First-principles data

Compound	Space group	System	Functional	Remark	Formation enthalpy [eV per atom]
Mg2In6Ga	Immm	-	MS-PBEl	doubtful: it includes the strain energy of another functional's geometry	-0.05
RuCo4Rh4	Cm	-	MACE-MPA-0 (machine-learned potential)	-	0.09
HfZrIr6B	F-43m	-	WC	doubtful: it includes the strain energy of another functional's geometry	-0.84
Ag3Zn3Al2 intermetallic	C2/m, No. 12	-	MACE-MPA-0 (machine-learned potential)	-	-0.01
Au5Ag2In3 intermetallic	C2/c, No. 15	-	MACE-MPA-0 (machine-learned potential)	-	-0.11
zirconium titanium telluride (Zr2TiTe6)	C2/m, No. 12	2D form, 1L	rVV10	-	-0.64
Sr3CaPt2Pd intermetallic	R3m, No. 160	-	SOGGA11	-	-0.48
Pd4AsN7	R3	-	PET-MAD-S 1.6 (machine-learned potential)	-	0.38
molybdenum arsenide (Mo2As3)	C2/m, No. 12	-	r2SCAN-L	doubtful: it includes the strain energy of another functional's geometry	-0.26
palladium selenide (Pd3Se)	Cmcm, No. 63	-	r2SCAN-L	doubtful: it includes the strain energy of another functional's geometry	-0.15
BCMo2Ta	Pmc2_1, No. 26	-	rSCAN	doubtful: it includes the strain energy of another functional's geometry	-0.12
BeCdP4Si2	Ama2, No. 40	-	optB86b-vdW	doubtful: it includes the strain energy of another functional's geometry	-0.15
La3P2S	P-3m1, No. 164	-	PBEsol	-	-1.84
cesium cadmium thallium chloride (CsCdTlCl6)	P312, No. 149	-	r2SCAN+D3(BJ)-ATM	-	-1.43
PbZrO3	R-3c	-	r2SCAN	-	-2.75
AsSc4Se2Te2	C2/m, No. 12	-	HSE06	-	-1.56
Mg4Rh5Ge	P4/mmm	-	BLYP	doubtful: it includes the strain energy of another functional's geometry	-0.54
ordered Sc4Al0.5In0.5SeS2	C2/m, No. 12	-	r2SCAN+SOC	doubtful: it includes the strain energy of another functional's geometry	-1.56
Ga4GeLaRhSi	P4mm, No. 99	-	SCAN	doubtful: it includes the strain energy of another functional's geometry	-0.56
titanium manganese gallium carbide (TiMnGaC)	P6_3mc, No. 186	-	r2SCAN	doubtful	-0.50
calcium rhodium nitride (CaRhN)	P4/mmm, No. 123	-	N12	doubtful: it includes the strain energy of another functional's geometry	-0.46
BaScAs	P4/nmm	-	HSE06	doubtful: it includes the strain energy of another functional's geometry	-1.07
vacancy-ordered double perovskite Cl6Rb2Zr	Fm-3m, No. 225	-	r2SCAN	-	-2.29
PtS8Se2Sn4	Cm, No. 8	-	r2SCAN+D3(BJ)-ATM	-	-0.55